Calculated properties

With PBE+D3(BJ), we obtain for BiI2 [I4/mmm] a density of states within about 0.2 eV of the Fermi level of 0.577 states/eV per atom, a mean Fermi velocity of 5.322 10⁵ m/s, a Drude plasma energy (mean over directions) of 3.737 eV, a Drude plasma energy (in the basal plane) of 4.301 eV, a Drude plasma energy (along c) of 2.214 eV and a resistivity times mean free path, ρλ (mean over directions) of 20.50 10⁻¹⁶ Ω m². Calculations on ZrTiSi4 [Amm2] (+3% biaxial strain in the (001) plane) with DFT-PBE yield a density of states within about 0.2 eV of the Fermi level of 0.280 states/eV per atom. With WC, we obtain for SrFe2HfO6 [R32] (remark: not the ground state) a density of states within about 0.2 eV of the Fermi level of 0.554 states/eV per atom, a spin polarisation near the Fermi level of -38.78 % and a largest spin moment on one atom of 2.970 μB. With rev-vdW-DF2, we obtain for MoSn2Se6 [R-3] a density of states within about 0.2 eV of the Fermi level of 0.452 states/eV per atom. Calculations on rock-salt ZrN [Fm-3m] (-1.5% biaxial strain in the (001) plane) with DFT-PBEsol yield a density of states within about 0.2 eV of the Fermi level of 0.328 states/eV per atom and a mean Fermi velocity of 10.23 10⁵ m/s. Calculations on LiLu2Pt [Fm-3m] (on the lattice of LiSc2Pt) with DFT (LDA) yield a density of states within about 0.2 eV of the Fermi level of 0.634 states/eV per atom and a mean Fermi velocity of 3.112 10⁵ m/s. With PW91, we obtain for Sn2PtTe6 [P-3m1] a density of states within about 0.2 eV of the Fermi level of 0.489 states/eV per atom. With DFT-PBE, we obtain for FeCoAs2 [Pmn21] (-1.2% biaxial strain in the (001) plane) (remark: doubtful) a density of states within about 0.2 eV of the Fermi level of 0.332 states/eV per atom.